First-principles data

| Compound | System | Method | Remark | Result |
|---|---|---|---|---|
| the gas-phase dissociation Sn(OMe) → Sn + OCH3 | - | B2GP-PLYP-D3(BJ)//ωB97X-D3(BJ) | not checked against measurements; an atom's spin-orbit lowering may be too small | 0 K bond dissociation energy 3.19 eV |
| (111)-oriented TiN with O on every N site of the next growth layer and H attached to one of every three such O atoms | F atom (bonded to Mo; F-Mo 1.85 Å; one of 2 alike) of intact adsorbed MoF6, surface coverage 1.08 nm⁻² | r²SCAN on r²SCAN+rVV10 geometries | an idealized termination; may be in another magnetic state; a bond of the surface opens; a charge-transfer final state, so the main line may lie higher | Bader atomic charge q(F) in the core-hole final state, hole charge counted 0.03 e; adsorbate Bader electron gain in the core-hole state (overstates charge transfer) 0.91 |
| Mo(CO)₃⁻(g) → Mo(CO)₂⁻(g) + CO(g) | - | ωB97M-V//ωB97X-D3(BJ) | not checked against measurements | dissociation energy (T = 0 K) 2.35 eV |
| amorphous In-Ga-Zn-O (In:Ga:Zn = 10:1:1) | In atom (neighbours O at 2.12, 2.15, 2.16, 2.22, 2.38 and 2.63 Å; nearest metal Ga at 3.00 Å; 2.86 Å from the defect) at an O vacancy (charge +2; the missing O was bonded to 3 In; nearest metals In at 2.4 Å, In at 2.6 Å, In at 2.9 Å, In at 2.9 Å and Zn at 3.2 Å) | LAK on r²SCAN geometries | such values missed their lab check, which had only other elements; a learned potential made the glass; the sign means little, as η is near 1 | ¹¹⁵In quadrupole coupling C_Q (eQV_zz/h) -193 MHz; EFG asymmetry parameter η 0.91 |